Computed values

crystal, symmetry, case, theory, remark, result
Mg3ZrTi2N6, "C2/m, #12", -, BLYP, doubtful, electron effective mass m* 0.46 m_0
Y2Co3RuP4, "C222, #21", -, HSE06, -, magnetic moment per atom 0.25 μB per atom
InAl4P2Sb3, "Cm, #8", -, r2SCAN, -, direction-averaged hole mass mh (harmonic mean) 0.340 m_0; Γ-point frequency of the computational cell's topmost phonon branch 404.1 cm-1
B6Si, "R-3m, #166", -, SCAN, -, DOS near EF (about ±0.4 eV) 0.101 states/eV per atom
Ti2VMoN2, Imm2, -, LDA, doubtful: it includes the strain energy of another functional's geometry, formation energy -1.22 eV/atom
CGe2Si5, R3m, -, GFN1-xTB (tight binding), -, average volume per atom 19.7 Å³ per atom
Hf2MoPt, "P4/mmm, #123", -, PBEsol, -, lowest ω_opt(Γ) (< 0 if imaginary) 84.76 cm-1; phonon-limited in-plane resistivity ρab at room temperature 14.92 μΩ cm; 300 K lattice-scattering resistivity along c 21.10 μΩ cm; e-ph coupling constant 0.363; electronic MFP λe (T = 300 K) 8.177 nm
In3AlNSb3, "Amm2, #38", -, r2SCAN, -, lattice constant a 4.232 Å; b lattice parameter 8.643 Å; unit-cell edge length c 12.28 Å; mass density 5.550 g cm⁻³; average nearest-neighbor distance 2.426 Å; shortest bond length from In to its first coordination sphere 2.216 Å
CsRbNaAlH6, "F-43m, #216", biaxially strained by -1% in the (001) plane, LDA, -, computed E_gap 2.07 eV
LiTiPdGa, "F-43m, #216", -, SOGGA, -, lowest ω_opt(Γ) (< 0 if imaginary) 190.3 cm-1; average ε∞ 22.71; long-wavelength refractive index n∞ averaged over polarisation directions 4.765; extraordinary minus ordinary refractive index 0.000
Ag2CrInO4, "C2/m, #12", -, PBEsol, not the ground state, magnetic moment per atom 0.00 μB per atom
BaMgZnAl, F-43m, at 1.5 GPa, r2SCAN, without LO-TO splitting, top zone-centre optical mode 200 cm-1
Sr2CAs2ClBr, "Cm, #8", uniaxial [010] strain of -0.5%, WC, -, energy difference ΔE with respect to the unstrained lattice 0.062 meV atom⁻¹; uniaxial stress (tension positive) -0.100 GPa
Sc2SSeH2, "P-3m1, #164", -, r2SCAN, -, average volume per atom 13.3 Å³ per atom
indium monochloride, "Cmcm, #63", "+1.5% (001) biaxial strain, out-of-plane dimension fixed", HSE06, -, computed E_gap 1.87 eV
Na2YBiTe4, "P2/m, #10", biaxially strained by -1% in the (100) plane, r2SCAN, -, lowest ω_opt(Γ) (< 0 if imaginary) 39.79 cm-1; average ε∞ 8.704; long-wavelength refractive index n∞ averaged over polarisation directions 2.950